Computed values

We ran r2SCAN+D4 on BaLa2ZnTe5 (I4/mcm) and found that its direction-averaged hole mass m_h (harmonic mean) is 0.439 m_e.

When MgCd2S2Se (Imm2) (at 1 GPa) is calculated with LDA, the calculated direct band gap is 1.381 eV.

We ran HSE06+BSE on Tl2O6BrCl (R3m) and found that its binding energy E_b of the lowest-energy direct exciton is 1.433 eV, its lowest dipole-allowed exciton energy is 4.530 eV and its index of refraction at 589 nm (excitons included) is 2.076.

We ran r2SCAN on ZnSiAs2 (R3m) (at 1.5 GPa) and found that its unit cell dimension a is 3.930 Å, its cell length c is 19.14 Å, its crystallographic density D_x is 4.733 g/cc, its mean distance to the closest neighbouring atom is 2.342 Å, its minimum first-shell distance around Zn is 2.355 Å and its longest Zn bond length in the first coordination shell is 2.505 Å. In the lab, ZnSiAs2 (chalcopyrite, I-42d) at ambient pressure shows a density of 4.7 g/cm³.

When WMg2CaO6 (R3) is calculated with PBEsol, the atomic volume is 11.5 Å3/atom.

We ran PBEsol on Al5In2As4Sb3 (R3m) and found that its atomic volume is 26.9 Å3/atom.

We ran r2SCAN+SOC on GaAlPdBa (R3m) and found that its DOS near E_F (about ±0.2 eV) is 0.723 states/eV per atom and its mean Fermi speed is 3.854 10⁵ m/s.

When Al4SiC4 (P6_3mc) (-0.75% biaxial strain in the (0001) plane) is calculated with PET-OMAD-S (machine-learned potential), the min. optical phonon freq. at Γ (imag. as negative) is 78.83 1/cm.

We ran optB88-vdW on Sn2In2Ca (P-3m1) and found that its heat of formation is -0.27 eV per atom.

We ran r2SCAN on AuLaS3 (P2_1/m) (remark: doubtful) and found that its direction-averaged hole mass m_h (harmonic mean) is 1.481 m_e.

When Cu2SrSi (P6_3/mmc) is calculated with OFR2, the atomic volume is 19.2 Å3/atom.

We ran HSE06 on Zn3BeS4 (P-4m2) and found that its calculated band gap is 3.90 eV.

We ran HSE06 on Au2LiNaF8 (C2/m) (+1.2% biaxial strain in the (001) plane) and found that its calculated band gap is 4.54 eV.

When NaK3C4N4 (Fmm2) is calculated with HSE06, the calculated band gap is 6.80 eV.

We ran HSE06+D3(BJ) on Zr2Sn3S10 (P-3m1) (remark: without LO-TO splitting) and found that its highest optical phonon frequency at Γ is 378 1/cm.

When Ga7N3SbAs3 (R3) is calculated with HSE06, the crystallographic density D_x is 5.894 g/cc, the mean distance to the closest neighbouring atom is 2.151 Å, the unit cell dimension a is 9.714 Å, the cell length c is 9.067 Å, the avg. distance from As to its 4 NNs is 2.445 Å and the avg. distance from Sb to its 4 NNs is 2.562 Å.